Computed values

* interstitial O near the interface of SiO2 on the polar faces of 4H-SiC, 0.3 Å into the 4H-SiC from interface 1, the Si face, (0001), of 4H-SiC against SiO2, bonded to 1 C + 1 Si at charge 0, bonded to 4 Si at charge -2: r2SCAN meta-GGA (remark: one site in one model; a metastable level in HSE06; its depth differs with its charge; the same calculation in HSE06 missed its lab check) transition level above valence band of 4H-SiC (-1/-2) 0.77 eV